Task: estimate the r2SCAN meta-GGA result for Ir on Hf's site in monoclinic HfO2 in P21/c (net spin 0 μB at charge -1 and 1 μB at charge -2) (remark: a lower electronic state was found; one charge is never the lowest (negative U); from an extrapolated curve; such values missed their lab check).
Answer: E_rel (q = -2, from the q = -1 geometry) 1.67 eV

Task: estimate the r2SCAN+rVV10 on rev-vdW-DF2 geometries result for an ordered monolayer of the silanetriol C12H28O3Si (O-H* + R-Si(OH)3 → O-Si(OH)2R* + H2O, R = dodecyl) on α-quartz SiO₂(0001) surface with a geminal silanol density of 9.7 nm⁻² (4.87 molecules/nm², 1 per cell) (remark: this kind of calculation missed its lab check; such changes were mostly too negative; the silanes aren't cross-linked; includes a rearrangement of the surface).
Answer: work function change upon coating (vacuum level shift, no band bending) -1.51 eV

Q: What does r2SCAN+rVV10 give for a substrate-free ZrO₂ film with a thickness of 8 cation layers, cut parallel to the (101) plane of the polar Pca21 crystal (polar axis: c, surface substitution: one O by 2 F, substitutions per face: 3, cell area: 37 Å²) (remark: not checked against measurements; it may have no barrier to the lower form; only metastable)?
A: The mean bond length of F bound to 1 cation (at the polarization's positive face) is 1.88 Å, the mean Bader charge of F bound to 1 cation (at the polarization's positive face) is -0.65 e, the mean d(M–F_2c) at the P⁺ surface is 2.18 Å, the ⟨q_Bader⟩ of F_2c at the positive polar surface is -0.78 e, the mean d(M–F_3c) at the P⁺ surface is 2.23 Å and the ⟨q_Bader⟩ of F_3c at the positive polar surface is -0.78 e.

Task: estimate the scalar-relativistic r2SCAN result for an isolated pair of neutral Mg and Ba atoms (lowest electronic state found, relative to the separate atoms) (remark: not checked against measurements).
Answer: interaction energy at a separation of 3 Å 0.201 eV, interaction energy at a separation of 3.25 Å -0.016 eV and interaction energy at a separation of 3.5 Å -0.080 eV

Task: estimate the rev-vdW-DF2 result for atomic Cl adsorbed on Al/Ni-terminated NiAl(110) precovered with 7.5 AlCl per nm² (in-plane cell area 0.94 nm²) (remark: the layer rearranges into a higher form than its reference, and a lower one may exist; an adsorbed state may be short-lived).
Answer: shortest Cl–Al bond length between adsorbate and surface 2.40 Å and shortest Cl–Ni bond length between adsorbate and surface 2.47 Å

Q: What does LAK on r2SCAN geometries give for a Zn atom (bonded to 4 O; 2.55 Å from the defect) at an O vacancy holding one H (charge +1; as H on metal; the missing O was bonded to 4 Zn; nearest metals Zn at 2.1 Å, Zn at 2.3 Å, Zn at 2.4 Å, Zn at 2.6 Å and Zn at 3.3 Å) in amorphous In-Ga-Zn oxide (In:Ga:Zn = 1:1:4) (remark: such values missed their lab check; a learned potential made the glass; includes a lasting rearrangement of the glass)?
A: The ⁶⁷Zn quadrupolar coupling constant C_Q is 20.1 MHz.

Task: estimate the detailed balance with unit sticking on rev-vdW-DF2 result for PF₃ adsorbed on the Ir(111) surface (remark: this method missed its lab check on binding energies).
Answer: common logarithm of the desorption rate coefficient k_des in s⁻¹ at 200 °C -3.1, common logarithm of the desorption rate coefficient k_des in s⁻¹ at 300 °C 0.3 and common logarithm of the desorption rate coefficient k_des in s⁻¹ at 400 °C 2.6

Task: estimate the r2SCAN on r2SCAN+rVV10 geometries result for one NO molecule in organosilicate glass (SiCOH) with two methyl groups to three Si (modelled as Si27C18O45H54) (at one cell's bottleneck, centred 1.71 Å from the nearest atom of the undisturbed glass, closest contact O to H 2.52 Å) (remark: not checked against measurements; the glass is a bond-switching model; the search can miss sites where the gas takes an electron or reacts; what the saddle joins is unconfirmed; the top is approximate, as no saddle converged).
Answer: ETS − E_gas for permeation (TS: highest point of the easiest path through the glass, gas: free-gas reference state) 0.24 eV and bottleneck energy of the easiest diffusion path through the glass, relative to the most stable site 0.34 eV

Q: What does a collision-limit estimate on ωB97M-V//PBE0-D3(BJ) with Lindemann falloff give for the gas-phase reaction SiI3OH → SiI2OH + I (remark: not checked against measurements)?
A: The log10(k_max / s⁻¹) at 300 °C in 100 Pa N₂, with k_max an upper bound on the rate constant is -9.0.

Q: What does DFT-LDA give for a rutile TiO₂/GeO₂ (100) superlattice (3:3 cation layers per repeat, no external stress) (remark: not checked against measurements)?
A: The formation energy ΔEf with respect to 0.5 TiO₂ + 0.5 GeO₂, both in the rutile structure is 5.3 meV per formula unit.

Q: What does PBEsol on rescaled RPBE geometries give for Nᵢ in Fe (iron) in Im-3m, #229 (FM, ground-state site, N–Fe CN = 6, μ_N from NH₃ less the released H₂) (remark: the same calculation in RPBE missed its lab check on heats of solution)?
A: The solution energy without ZPE correction is 1.21 eV and the energy of solution E_sol corrected for zero-point vibrations using RPBE frequencies is 0.79 eV.

Q: What does HSE06 ΔSCF on r2SCAN geometries give for Cᵢ in wurtzite aluminum nitride (charge -2, atom: Al with 1 C at 1.80 Å and 3 N at 1.89 to 1.92 Å, 1.8 Å from the defect) (remark: such values missed their lab check, which had only other elements)?
A: The ΔBE(Al 2p) vs. defect-free bulk is -2.26 eV.